Q: What does PBEsol ΔSCF on r²SCAN+rVV10 geometries give for an F atom (in F2N; bonded to N; one of 2 alike) of reacted NF3 (split into CH3F2N (with CH3 from the slab, with no bond to the surface) and F (on Si)) on trimethylsilylated α-cristobalite SiO₂(101) (2.4 OSiMe3/nm², 2.4 OH/nm²) (coverage 0.61 × 10¹⁴ cm⁻²) (remark: not checked against measurements; one of several forms of this termination; other products may be lower)?
A: The chemical shift ΔEb of the fluorine 1s binding energy relative to fluorine bonded to nitrogen in NF₃ vapour is -3.21 eV.

Task: estimate the HSE06 ΔSCF on r²SCAN+rVV10 geometries result for an F atom (bonded to Si, and to Hf of the surface) of intact adsorbed SiF4 on am-HfO₂ with a surface OH concentration of 6.7 per nm² (coverage 0.84 × 10¹⁴ cm⁻²) (remark: not checked against measurements; one small patch, and a learned potential made the glass).
Answer: chemical shift ΔEb of the fluorine 1s binding energy relative to fluorine bonded to silicon in SiF₄ vapour -4.41 eV

Q: What does PBEsol ΔSCF on r²SCAN+rVV10 geometries give for an F atom (bonded to Al of the surface) of reacted F2 (split into 2 × F (on Al)) on am-Al₂O₃ with a surface OH concentration of 7.2 per nm² (coverage 0.90 × 10¹⁴ cm⁻²) (remark: not checked against measurements; one small patch, and a learned potential made the glass; the surface is metastable, as it has a lower form; other products may be lower)?
A: The F 1s BE shift (reference: F attached to F in F₂ vapor) is -6.49 eV.

Q: What does PBEsol ΔSCF on r²SCAN+rVV10 geometries give for an F atom (bonded to 3 Mo of the surface; one of 2 alike) of reacted F2 (split into 2 × F (on Mo)) on adsorbate-free Mo (110) facet (coverage 0.89 × 10¹⁴ cm⁻²) (remark: not checked against measurements; other products may be lower)?
A: The ΔBE(F 1s) relative to F-bonded F in F₂ gas, after adding the adsorbate-free surface work function Φ is -7.37 eV.

Task: estimate the r²SCAN ΔSCF on r²SCAN+rVV10 geometries result for an F atom (in F5Mo; bonded to Mo) of the adsorbed product of the step MoF6 → MoF5* + F* on adsorbate-free Ru (0001) facet (coverage 0.99 × 10¹⁴ cm⁻²) (remark: not checked against measurements; the product may have lower forms).
Answer: F 1s core-electron binding energy shift (ΔCEBE) relative to F bound to Mo in an isolated MoF₆ molecule once the adsorbate-free substrate's work function is added -4.23 eV, ΔBE_initial(F 1s) vs. F bonded to Mo in MoF₆(g), with Φ of the adsorbate-free surface added -1.67 eV and F 1s final-state shift (screening part only) vs. Mo-bonded F in MoF₆(g), after adding the adsorbate-free surface work function -2.56 eV

Q: What does PBEsol ΔSCF on r²SCAN geometries give for the point defect Fᵢ in baddeleyite (zirconia) (charge -1, atom: F with 3 Zr at 2.18 to 2.44 Å and 6 O at 2.28 to 2.62 Å, part of the defect) (remark: such values missed their lab check, which had only other elements)?
A: The F 1s binding energy minus that of fluorine substituting for oxygen in charge state +1 is -1.86 eV.

Task: estimate the HSE06 ΔSCF on r²SCAN+rVV10 geometries result for an F atom (in C4F6, which has no bond to the surface; bonded to C; F-C 1.30 Å; one of 2 alike) of reacted octafluorocyclobutane (split into C4F6 (with no bond to the surface) and 2 × F (on Si)) on Si(100)-p(2×2) (clean, buckled dimers) (coverage 0.85 × 10¹⁴ cm⁻²) (remark: not checked against measurements; other products may be lower; less sure, as electrons probably drifted into a level that the hole pulls down).
Answer: chemical shift ΔEb of the fluorine 1s binding energy relative to fluorine bonded to carbon in C₄F₈ vapour -0.80 eV

Task: estimate the RPBE ΔSCF on r²SCAN+rVV10 geometries result for an F atom (bonded to C; one of 3 alike) of intact adsorbed CF3COOH on adsorbate-free Ir (111) facet (coverage 0.98 × 10¹⁴ cm⁻²) (remark: not checked against measurements).
Answer: F 1s core-electron binding energy shift (ΔCEBE) relative to F bound to C in an isolated CF₃COOH molecule once the adsorbate-free substrate's work function is added -2.13 eV

Q: What does r²SCAN ΔSCF on r²SCAN+rVV10 geometries give for an F atom (bonded to 2 W of the surface; one of 2 alike) of reacted F2 (split into 2 × F (on W)) on adsorbate-free W (110) facet (coverage 0.88 × 10¹⁴ cm⁻²) (remark: not checked against measurements; other products may be lower)?
A: The ΔBE(F 1s) relative to F-bonded F in F₂ gas, after adding the adsorbate-free surface work function Φ is -7.45 eV, the initial-state F 1s CLS vs F bonded to F in F₂(g), with the adsorbate-free surface work function Φ added is -2.51 eV and the ΔBE_final-state(F 1s) relative to F bonded to F in F₂(g) after adding Φ of the adsorbate-free surface is -4.94 eV.

Q: What does RPBE ΔSCF on r²SCAN+rVV10 geometries give for an F atom (bonded to C) of intact adsorbed CF on bare Rh(111) (coverage 1.01 per nm²) (remark: not checked against measurements)?
A: The F 1s core-electron binding energy shift (ΔCEBE) relative to F bound to H in an isolated HF molecule once the adsorbate-free substrate's work function is added is -3.55 eV.

Task: estimate the HSE06 ΔSCF on r²SCAN+rVV10 geometries result for an F atom (bonded to Hf; accepting an H bond from N; F-Hf 1.98 Å; one of 3 alike) of intact adsorbed HfF4 on a-Si₃N₄ surface at coverages of 4.3 nm⁻² for NH₂ and 4.3 nm⁻² for NH (coverage 0.86 × 10¹⁴ cm⁻²) (remark: not checked against measurements; one small patch, and a learned potential made the glass; the surface is metastable, as it has a lower form).
Answer: chemical shift ΔEb of the fluorine 1s binding energy relative to fluorine bonded to hafnium in HfF₄ vapour -4.28 eV